Formula	Symmetry	System	Functional	Remark	Result
interstitial O at an asymmetric Σ75 (3 -4 0)/(2 -11 10) GB in fcc Cu, 52.2°	-	position 13 in the MLIP stability order of 96 sites (most stable = 1), coverage of 1.04 solute atoms per nm²	RPBE	not checked against measurements; may depend on the cell's size	E_seg relative to the most stable site in bulk Cu (negative if bound) -0.88 eV
glassy AlOF	-	reaction Al* + 3 F* + 3 Zn(C2H5)2(g) → Al vacancy + Al(C2H5)3(g) + 3 ZnF(C2H5)(g) at a top Al atom (originally bonded to 4 F and 2 O), reconstructed surface, 1.39 nm² cell	ωB97M-V//r2SCAN+rVV10	r2SCAN+rVV10 missed its lab check on which materials etch; one site of one small amorphous model	overall reaction energy, normalized per atom removed 7.69 eV
a-In–Ga–Zn–O with cation ratio In:Ga:Zn = 4:2:3	-	O atom (bonded to 2 In, 1 Ga and 1 Zn at 1.85 to 2.21 Å), quenched structure 5, no defects	LAK on r2SCAN geometries	such values missed their lab check; a learned potential made the glass	NQCC C_Q for ¹⁷O 2.39 MHz
H abstraction from adsorbed AlH2(N(CH3)3), giving AlH(N(CH3)3)* + H*, on Co(0001)	-	-	harmonic transition-state theory on RPBE//rev-vdW-DF2	-	log10 of the rate constant of the forward reaction in s⁻¹ at 200 °C 13.0; log10 of the rate constant of the forward reaction in s⁻¹ at 300 °C 13.1; log10 of the rate constant of the forward reaction in s⁻¹ at 400 °C 13.1; log10 kb (s⁻¹ per site, unit coverages) at 300 °C 11.7
W substituting for one Si atom at a depth of 2.3 Å in Mo/Si-terminated tetragonal MoSi2(110)	-	-	rev-vdW-DF2	-	perpendicular height of tungsten measured from the outermost atoms of the clean surface -2.01 Å; off-center displacement of W 0.25 Å; W–Mo nearest-neighbour distance 2.44 Å; W–Si nearest-neighbour distance 2.64 Å; net Bader charge of W 0.28 e; maximum host-atom displacement Δr_max 0.29 Å
Si	-	complex formed by substitutional germanium and a silicon self-interstitial, charge +1, spin 1/2, about Cs symmetry, nucleus: Si with 5 Si at 2.35 to 2.47 Å, 2.41 Å from the atom with the most spin, mean of 2 alike	HSE06	this charge is never the stable one; the isotropic part lacks core polarization	²⁹Si principal hyperfine coupling constant (smallest in magnitude) -37.5 MHz; ²⁹Si principal hyperfine coupling constant (intermediate in magnitude) -38.0 MHz; largest-magnitude principal value of the ²⁹Si hyperfine tensor -47.4 MHz
hydroxyl-covered monoclinic HfO2(-111) with OH densities of 2.3 nm⁻² (terminal) and 2.3 nm⁻² (bridging)	-	O atom (in C5MoO5; bonded to C; O-C 1.14 Å; one of 2 alike) of the adsorbed product of the step Mo(CO)6 → Mo(CO)5* + CO, adsorbed at a surface density of 0.76 × 10¹⁴ per cm²	r2SCAN on r2SCAN+rVV10 geometries	the product may have lower forms	ground-state Bader charge of O -1.15 e; atoms-in-molecules (AIM) charge on O with the core vacancy present and its charge counted -0.69 e; increase in the adsorbate's Bader electron population with the core hole (an overestimate of the charge transfer) 0.15; CLS_max − CLS_min for O 1s over like atoms (initial state) 0.13 eV
reaction Mo(CH2CHCH2)Cp(CO)2(g) → Mo(s) + CH2CCH2(g) + 5/2 C2H2(g) + 2 CO(g) + 1/2 H2(g)	-	-	r2SCAN+rVV10//rev-vdW-DF2	this method missed its lab check, putting depositions too far uphill	electronic reaction energy ΔEr 9.51 eV; reaction Gibbs energy at 200 °C with all gaseous species at partial pressures of 1 bar 5.17 eV; reaction Gibbs energy at 300 °C with all gaseous species at partial pressures of 1 bar 4.37 eV; reaction Gibbs energy at 400 °C with all gaseous species at partial pressures of 1 bar 3.57 eV
OH-terminated α-cristobalite SiO2(101) with 4.9 single Si-OH groups per nm²	-	band of the bend of OH bonded to Si (mixed with the Si-O stretch of OH bonded to Si; the lower in wavenumber of 2 such; 3 modes per cell) at the reacting site before the step O-H* + SiH3(NiPr2) → O-SiH3* + HNiPr2, cell area 1.6 nm²	r2SCAN+rVV10	such values missed their lab check in r2SCAN+rVV10	minimum harmonic wavenumber among the band's modes 901 cm^-1; position of the band's highest-lying mode in the harmonic approximation 915 cm^-1; harmonic IR band position for out-of-plane polarization 915 cm^-1; harmonic vibrational wavenumber for polarisation in the surface plane 909 cm^-1
ZnF2* → ZnF* + F* on Rh(111)	-	-	r2SCAN+rVV10//rev-vdW-DF2	the same calculation in rev-vdW-DF2 missed its lab check; the slab's lower magnetic state isn't used	activation energy from the adsorbed reactant 0.15 eV; ETS − E(gas-phase reactant) -1.53 eV
bilayer of α-In2Se3-type In2S3 (fourfold side up) on α-In2Se3-type In2S3 (fourfold side down) in AbBcA CaBbC stacking	-	atomic planes listed from the bottom, A/B/C for anions and a/b/c for cations	rev-vdW-DF2	not checked against measurements; sensitive to the choice of valence shells	energy relative to AbBcA BcAaB stacking 8.68 meV per unit cell; vertical distance between the nearest atomic planes of adjacent layers 2.934 Å
polar o-Hf0.5Zr0.5O2 co-doped on the cation sublattice with La (12.5%) and W (6.25%)	-	at zero stress, single quasirandom Hf13Zr13La4W2O64 supercell without domain walls, tensor axes: 1 long axis, 3 along P (P = 0 in fluorite)	PBEsol	not checked against measurements	piezoelectric strain coefficient d33 -4.2 pm/V; piezoelectric strain coefficient d31 -5.8 pm/V; piezoelectric strain coefficient d32 0.5 pm/V; piezoelectric strain coefficient d15 -3.7 pm/V; piezoelectric strain coefficient d24 8.5 pm/V; film piezoelectric modulus d33,f under substrate clamping, along c -5.65 pm/V
interstitial O at the Σ5 (210)[001] symmetric tilt grain boundary in CsCl-type RuAl	-	one solute atom per 1.19 nm²	r²SCAN	not checked against measurements; the host has moments that may be an artifact	Rice-Wang strengthening energy per solute atom (positive = strengthening, negative = embrittling), solute in its most stable site on either fracture surface -1.82 eV; segregation-induced change in ideal work of fracture per unit area, solute at its most stable site on either fracture surface -0.24 J m-2; segregation energy at the free surface for the solute in its preferred site on either fracture surface, zero at an interstitial site in bulk RuAl (negative = segregates) -2.54 eV
gaseous Rh(SiH3)(CO)3	-	name: tricarbonyl(silyl)rhodium	ωB97X-D3(BJ)	-	zero-point energy 1.351 eV
Ru2P	Pnma	r2SCAN structure, axes b < a < c	r2SCAN with spin–orbit coupling	-	areal ballistic conductance for transport normal to the (001) plane 0.319 ×10¹⁵ S/m²; areal ballistic conductance for transport normal to the (100) plane 0.361 ×10¹⁵ S/m²; areal ballistic conductance for transport normal to the (010) plane 0.319 ×10¹⁵ S/m²; areal ballistic conductance for transport normal to the (110) plane 0.331 ×10¹⁵ S/m²; areal ballistic conductance for transport normal to the (101) plane 0.338 ×10¹⁵ S/m²; areal ballistic conductance for transport normal to the (011) plane 0.311 ×10¹⁵ S/m²
gas-phase electron-impact dissociative ionization SnF4(C2H4) + e⁻ → C2H4⁺ + SnF4 + 2e⁻	-	-	PBE0-D3(BJ)//ωB97X-D3(BJ)	not checked against measurements	thermodynamic threshold (T = 0 K) 10.58 eV